Calculations on a C dopant on a P site (C_P) (site 2 of 2) in La6As2P3S (P-1) (1 out of 9) with DFT-r2SCAN yield a D(E) averaged from about 0.4 eV below to about 0.4 eV above E_F of 0.178 states/eV per atom.
Calculations on ZnHgCd2Te4 (Pm) with WC yield a calculated largest gap near E_F of 0.236 eV and a calculated ε(lowest unoccupied) − ε(highest occupied) of 0.236 eV.
With DFT-HSE06, we obtain for Zr5AlSb3 (P63/mcm) a D(E) averaged from about 0.4 eV below to about 0.4 eV above E_F of 0.366 states/eV per atom.
Calculations on Ag6SiSO8 (I4_1/amd) with DFT-PBEsol yield an enthalpy of formation of -0.96 eV per atom.
Calculations on Ni5Rh3Ag (Fmm2) with MS-B86bl yield a net magnetic moment μ of 0.69 μB/atom.
Calculations on a Bi dopant on a Ca site (Bi_Ca) in Sc4MgCaO8 (R3m) (1 out of 4) with r²SCAN+rVV10 yield a calculated largest gap near E_F of 3.173 eV and a calculated ε(lowest unoccupied) − ε(highest occupied) of 0.000 eV.
Calculations on a Ni dopant on an Ir site (Ni_Ir) in Ba2Ir2BSn2 (C2/m) (1 out of 8) with DFT-r2SCAN yield a ΔE_sub of 0.93 eV.
Calculations on a neutral vacancy on the La sublattice (V_La) in TaZrLaN3 (P2_1/m) (24-atom supercell) with TM yield a D(E) averaged from about 0.4 eV below to about 0.4 eV above E_F of 0.347 states/eV per atom.
With PET-OMat-S (machine-learned potential), we obtain for the (101) In4AuPd surface (P4/mmm) (7.4-Å-thick slab) a surface energy σ of 0.52 J/m².
With GFN1-xTB (tight binding), we obtain for Al2Ga6PNAs6 (Amm2) a bulk modulus B_0 of 62 GPa.
With SG4, we obtain for the (100) surface of Ca2Ni2Ga3 (C2/m) (4.5 Å film) a D(E) averaged from about 0.2 eV below to about 0.2 eV above E_F of 0.697 states/eV per atom.
Calculations on Fe substituting for Si in CdI2-type SiS2 (P-3m1) (1 in 9) with optPBE-vdW yield a total magnetization of the cell of 1.997 Bohr magnetons and a maximum local spin moment of 1.766 Bohr magnetons.
With DFT-r2SCAN, we obtain for the (010) surface of TlMnCl3 (Pnma) (3.8 Å film) an EA of 3.13 eV.
Calculations on a Sn dopant on an Al site (Sn_Al) (4-fold site) in Al9Pd2Sr3 (Immm) (3.7% Sn-doped) with OFR2 (remark: doubtful: the cells may differ in a second way, such as a distortion that only some of them made, so their differences needn't come from the stated change) yield a D(E) averaged from about 0.4 eV below to about 0.4 eV above E_F of 0.375 states/eV per atom.
Calculations on a Cs dopant on a Ra site (Cs_Ra) (5-fold site) in Bi2CaRa2 (Cc) (1 out of 12) with PET-MAD-S 1.6 (machine-learned potential) yield a ΔE_sub of 0.82 eV.
With DFT-HSE06, we obtain for the (001) ZnSr2O3 surface (C2/c) (17.7-Å-thick slab) a surface energy σ of 0.98 J/m².
With TM, we obtain for an As dopant on a Ge site (As_Ge) in Rh6HfGe3P (P-6m2) (1 out of 9) (remark: doubtful: it includes the strain energy of another functional's geometry) a ΔE_sub of 0.23 eV.
With DFT-PBEsol, we obtain for Ni6Fe (Immm) a lattice constant a of 2.451 Å, a unit cell dimension b of 3.480 Å, a unit-cell parameter c of 17.20 Å, a density ρ of 9.238 g/cc, a mean NN distance of 2.446 Å and an avg. distance from Ni to its 12 NNs of 2.455 Å.
Calculations on a (100)-oriented slab of Zn2BaSb2 (around 13 Å in thickness, indices relative to the ordered structure's axes, outermost Zn exchanged for Cu) with DFT-HSE06 yield a vacuum work function of 3.83 eV.
With r²SCAN+D3(BJ), we obtain for a free-standing 2D crystal of Sn5Mg3O8 (Cmm2) (2L) (remark: doubtful) an EA of 3.45 eV.
Calculations on a Si dopant on a Sb site (Si_Sb) (site 3 of 3) in ordered Ga0.8Al0.2Sb (F222) (1 out of 15) with DFT-HSE06 (remark: doubtful: it includes the strain energy of another functional's geometry) yield a ΔE_sub of 0.62 eV.
Calculations on the (010) Na2KP surface (Pmmn) (16.0-Å-thick slab) with PBEsol+D3(BJ)-ATM yield a valence band maximum below the vacuum level of 2.65 eV.
Calculations on the (11-20) surface of YScPd2Ga2 (P-3m1) (6.6 Å film) with PET-OMAD-S (machine-learned potential) yield a surface energy σ of 1.52 J/m².
Calculations on AlGaInTe3 (Cm) with rev-vdW-DF2 yield an enthalpy of formation of -0.33 eV per atom.